{"compound": "HfO2 (amorphous, 6.7 surface F per nm²)", "system": "Ga atom (bonded to 3 C, and to O of the surface) of intact adsorbed GaMe3, surface coverage 0.84 nm⁻²", "method": "PBEsol ΔSCF on r2SCAN+rVV10 geometries", "remark": "its lab check passed, but had no case like this; one small patch, and a learned potential made the glass; the surface is metastable, as it has a lower form; its calibration, in a metal, may not carry over", "Ga 2p3/2 binding energy (referenced to the vacuum level of the adsorbate-free surface, calibrated to one measured line) [eV]": 1122.23}
{"compound": "Ru", "space_group": "P63/mmc", "system": "Rh migration by the vacancy mechanism, on Ru's site, paired with a vacancy of Ru", "method": "r2SCAN", "remark": "this method missed its lab check on differences between solutes", "intrinsic diffusion activation energy (equilibrium vacancies) [eV]": 5.04, "Q at fixed vacancy concentration [eV]": 2.22}
{"compound": "amorphous InGaZnO4 with 6.9 OH groups/nm²", "system": "N atom (bonded to 2 C and In; accepting an H bond from O) of intact adsorbed In(NMe2)3, surface coverage 0.86 nm⁻²", "method": "HSE06 ΔSCF on r2SCAN+rVV10 geometries", "remark": "not checked against measurements; one small patch, and a learned potential made the glass; the surface is metastable, as it has a lower form", "core-level N 1s binding-energy shift (relative to N bonded to 2 C and In in gaseous In(NMe2)3) [eV]": 0.33}
{"compound": "reaction Rh(acac)(cod)* → Rh(CH3C(O)CHC(CH2)O)(cod)* + H* on Rh(111) precovered with 10.2 Si per nm²", "system": "1.57 nm² cell, acac: acetylacetonate, cod: 1,5-cyclooctadiene", "method": "optB88-vdW//rev-vdW-DF2", "remark": "the same calculation in rev-vdW-DF2 missed its lab check on clean surfaces' barriers; it binds differently on the clean surface", "transition-state destabilization relative to the clean surface, both energies referenced to the gas (positive = less stable) [eV]": -0.33}
{"compound": "ruthenium monoaluminide (RuAl)", "space_group": "Pm-3m", "system": "Be_Ru center", "method": "optB86b-vdW on r2SCAN geometries", "remark": "not checked against measurements", "heat of solution of beryllium (references: bulk Be and bulk Ru) [eV]": 0.85}
{"compound": "non-crystalline Si3N4 with 4.3 F and 4.3 NH terminations per nm²", "system": "Cl atom (bonded to Hf; one of 4 alike) of intact adsorbed HfCl4, surface coverage 0.86 nm⁻²", "method": "PBEsol ΔSCF on r2SCAN+rVV10 geometries", "remark": "not checked against measurements; one small patch, and a learned potential made the glass; the surface is metastable, as it has a lower form", "Cl 2p3/2 binding energy shift relative to Cl bonded to Hf in gas-phase HfCl4 [eV]": -2.22}
{"compound": "an adlayer of AlF on Ir(100)", "system": "1.19 nm² cell", "method": "rev-vdW-DF2", "electron work function at a surface coverage of 0.8 nm⁻² [eV]": 6.22, "adsorbate Bader charge, averaged over the adlayer, at 0.8 adsorbates/nm² [e]": 1.28, "electron work function at a surface coverage of 3.4 nm⁻² [eV]": 5.37, "adsorbate Bader charge, averaged over the adlayer, at 3.4 adsorbates/nm² [e]": 1.31, "electron work function at a surface coverage of 6.7 nm⁻² [eV]": 5.14, "adsorbate Bader charge, averaged over the adlayer, at 6.7 adsorbates/nm² [e]": 1.30}
{"compound": "In at the Σ9 (111)/(-1-15) asymmetric [1-10] tilt boundary of an fcc Cu bicrystal", "system": "one segregated atom for every 1.00 nm² of boundary", "method": "r2SCAN", "remark": "only its sign was checked against measurements", "free-surface minus interface segregation energy per solute atom (Rice-Wang, negative = embrittling), with the solute at its as-cleaved surface site [eV]": -0.58, "solute-induced change in work of separation, without solute migration to a more stable surface site [J/m²]": -0.09}
{"compound": "rutile TiO2", "space_group": "P42/mnm", "system": "Cr on Ti's site, charge +1, spin 1/2, about C1 symmetry, nucleus: O with 1 Cr at 1.62 Å and 2 Ti at 2.22 Å, 1.62 Å from the atom with the most spin", "method": "HSE06", "¹⁷O A_iso [MHz]": 12.6, "¹⁷O dipolar hyperfine coupling T (A∥ = a_iso + 2T) [MHz]": 7.42, "eQV_zz/h at the ¹⁷O nucleus [MHz]": -1.31, "asymmetry parameter η": 0.35, "spin density integrated over the atom's Voronoi cell [electrons]": -0.132, "site-projected net spin of s character (PAW sphere) [electrons]": -0.003}
{"compound": "2H-molybdenum(IV) selenide", "system": "Pt_Mo center", "method": "r2SCAN+rVV10 with HSE06 band edges", "remark": "a charge may not be stable", "lowest stable charge state [e]": -2}
{"compound": "monolayer HfS2 on a polar monolayer of CuGaP2Se6", "system": "√3×√3 on 1×1 cells, rotated by 30°, the polar layer strained to fit, the polar layer's dipole towards HfS2, which lies on its side with the Cu", "method": "r2SCAN+rVV10", "remark": "not checked against measurements", "valence-band offset ΔEv (HfS2 minus polar layer) [eV]": -1.086, "valence band maximum of HfS2 relative to the vacuum level below the polar layer [eV]": -6.997, "conduction band offset ΔEc (HfS2 minus polar layer) [eV]": -0.774, "lowest conduction-band energy of HfS2 referred to the vacuum on the polar-layer side of the heterostructure [eV]": -5.375}
{"compound": "β-gallium sesquioxide", "system": "C_O-C_O, charge +1, spin 1/2, on the O site with 3 Ga at a mean 1.91 Å and the O site with 3 Ga at a mean 1.91 Å, about Ci symmetry, nucleus: O with 4 Ga at 1.90 to 2.11 Å, 3.18 Å from the atom with the most spin, mean of 2 alike", "method": "DD-PBE0 on HSE06 geometries", "¹⁷O A_iso [MHz]": -10.5, "¹⁷O dipolar hyperfine coupling T (A∥ = a_iso + 2T) [MHz]": -2.33, "eQV_zz/h at the ¹⁷O nucleus [MHz]": -2.60, "spin density integrated over the atom's Voronoi cell [electrons]": 0.015}
{"compound": "outward F migration at the mixed Si/Ti termination of C54-TiSi2(131)", "system": "axes a < b < c, the most weakly bound atom of an adsorbed layer of 9.5 F atoms/nm² (7 per cell), with the others left on the surface, from its most stable site 2.15 to 4.3 Å deep to that up to 2.15 Å deep", "method": "r2SCAN+rVV10 on rescaled rev-vdW-DF2 geometries", "remark": "not checked against measurements; metastable, as a structure with a displaced host atom lies lower; the saddle leads to a state with a displaced host atom; not the effective barrier, as the route passes a lower minimum that would trap the atom", "transition-state energy relative to the initial state, excluding zero-point energy [eV]": 0.92}
{"compound": "anatase TiO2 (I41/amd) doped with Si on 1.56% of the Ti sites (4.6×10²⁰ cm⁻³)", "system": "regularly spaced neutral dopants, constrained to the pristine r2SCAN cell, no SO coupling", "method": "TASK on r2SCAN geometries", "remark": "not checked against measurements", "CB velocity ratio (doped/undoped, corrected for zone folding, at the EF expected for 1 e⁻ per dopant)": 0.98, "conduction-band unfolding weight at the nominal Fermi energy for one electron per impurity [%]": 97, "contribution of silicon orbitals to the conduction band at the hypothetical Fermi surface for one electron per dopant [%]": 0.0, "projected weight of the undoped conduction band on the atom to be replaced, at the level one electron per dopant would reach [%]": 1.5}
{"compound": "titanium monosilicide (TiSi)", "space_group": "Pnma", "system": "He_i center, helium pressure of 1 bar, provided no compound is formed", "method": "r2SCAN", "remark": "not checked against measurements", "log10 of the helium solubility (atoms per host atom) at 100 °C": -59.4, "log10 of the helium solubility (atoms per host atom) at 400 °C": -35.6, "log10 of the helium solubility (atoms per host atom) at 800 °C": -24.6}
{"compound": "ordered Ga0.25Al0.75P", "space_group": "P-43m", "system": "As_i center, chemically ordered alloy", "method": "HSE06", "shortest As–Ga bond length, q = +1 [Å]": 2.31, "shortest As–P bond length, q = -1 [Å]": 2.31}